DFT results

Calculations on a sheet of WMoSe2Te2 [Cm] (1 layer) with rVV10 yield a cleavage energy of 0.44 J/m2.
With PET-MAD-S 1.6+D3(BJ) (machine-learned potential), we obtain for a sheet of H4Al2Si2O9 [P1] (1 layer) a cleavage energy of 0.53 J/m2.
With rVV10, we obtain for a sheet of Ca2HgBr6 [C2/m] (1 layer) a cleavage energy of 0.23 J/m2.
With rVV10, we obtain for an ultrathin sheet of monoclinic Sc<sub>2</sub>Sb<sub>2</sub>Se<sub>3</sub>Te<sub>3</sub> [Cm, No. 8] (2 layers) a cleavage energy of 0.50 J/m2.
Calculations on a sheet of Sb3Se4 [C2/m] (2 layers) with rev-vdW-DF2 (remark: doubtful: two programs disagree under rev-vdW-DF2) yield a cleavage energy of 0.37 J/m2.
Calculations on an ultrathin sheet of rhombohedral calcium diiodide (CaI<sub>2</sub>) [R-3m, No. 166] (2 layers) with PET-OMat-S+D3(BJ) (machine-learned potential) yield a cleavage energy of 0.19 J/m2.
With rVV10, we obtain for an ultrathin sheet of monoclinic TaS<sub>5</sub> [P2<sub>1</sub>/m, No. 11] (2 layers) a cleavage energy of 0.35 J/m2.
With r²SCAN+D4, we obtain for an ultrathin sheet of monoclinic Bi<sub>2</sub>Sb<sub>2</sub>S<sub>3</sub>Te<sub>3</sub> [P2/m, No. 10] (3 layers) a cleavage energy of 0.23 J/m2.
Calculations on an ultrathin sheet of rhombohedral stannic selenide (SnSe<sub>2</sub>) [R-3m, No. 166] (3 layers) with HSE06+D3 yield a cleavage energy of 0.21 J/m2.
With rVV10, we obtain for a sheet of SiP [R3m] (2 layers) a cleavage energy of 0.39 J/m2.
Calculations on an ultrathin sheet of monoclinic SnTaSe<sub>4</sub> [C2/m, No. 12] (3 layers) with r²SCAN+D3(BJ) yield a cleavage energy of 0.38 J/m2.
With r²SCAN+D3(BJ), we obtain for an ultrathin sheet of triclinic In<sub>2</sub>AlSe<sub>3</sub> [P1, No. 1] (2 layers) a cleavage energy of 0.25 J/m2.
With HSE06+D3, we obtain for a sheet of Na2PdCl6 [R-3] (3 layers) a cleavage energy of 0.19 J/m2.
Calculations on an ultrathin sheet of hexagonal LaHBr<sub>2</sub> [P6<sub>3</sub>/mmc, No. 194] (3 layers) with MACE-MPA-0+D3(BJ) (machine-learned potential) yield a cleavage energy of 0.18 J/m2.
Calculations on an ultrathin sheet of monoclinic Cd<sub>2</sub>MgCl<sub>6</sub> [C2/m, No. 12] (2 layers) with SevenNet-l3i5+D3(BJ) (machine-learned potential) yield a cleavage energy of 0.19 J/m2.
Calculations on an ultrathin sheet of monoclinic TiHfS<sub>2</sub>Se<sub>2</sub> [Pm, No. 6] (1 layer) with r²SCAN+D3(BJ) yield a cleavage energy of 0.34 J/m2.
With rVV10, we obtain for an ultrathin sheet of monoclinic ordered PtSe<sub>1.5</sub>Te<sub>0.5</sub> [C2/m, No. 12] (3 layers) a cleavage energy of 0.60 J/m2.
Calculations on a sheet of Bi2Sb2STe5 [Cm] (2 layers) with SevenNet-l3i5+D3(BJ) (machine-learned potential) yield a cleavage energy of 0.42 J/m2.
Calculations on an ultrathin sheet of monoclinic Sn<sub>3</sub>TaS<sub>4</sub>Se<sub>4</sub> [Pm, No. 6] (3 layers) with r²SCAN+D3(BJ) yield a cleavage energy of 0.32 J/m2.
Calculations on an ultrathin sheet of monoclinic Ge<sub>2</sub>BiSb<sub>3</sub>Te<sub>8</sub> [Pm, No. 6] (2 layers) with r²SCAN+rVV10 yield a cleavage energy of 0.33 J/m2.
With r²SCAN+rVV10, we obtain for a sheet of Mo2STe3 [C2/m] (4 layers) a cleavage energy of 0.40 J/m2.
With rVV10, we obtain for a sheet of Cu2Sb2Se5 [C2/m] (1 layer) a cleavage energy of 0.43 J/m2.
With MACE-MPA-0+D3(BJ) (machine-learned potential), we obtain for an ultrathin sheet of CdCl2-type nickel(IV) oxide (3 layers) a cleavage energy of 0.35 J/m2.
Calculations on an ultrathin sheet of trigonal SiBiTe<sub>3</sub> [P-31m, No. 162] (1 layer) with rVV10 yield a cleavage energy of 0.34 J/m2.